{"formula": "reaction Ti(CH3CH(CH3)OH)(CH3CH(CH3)O)(NH)* → Ti(CH3CH(CH3)O)(NH)* + CH3CH(CH3)OH* on N/Ti-terminated TiN(100)", "xc": "rev-vdW-DF2", "Ti-O distance in the transition state (breaking bond) [Å]": 3.34, "magnitude of the transition state's imaginary frequency (rigid slab) [cm-1]": 31, "net Bader charge on the adsorbate in the transition state [e]": -0.44, "zero-point correction to the forward barrier [eV]": -0.02}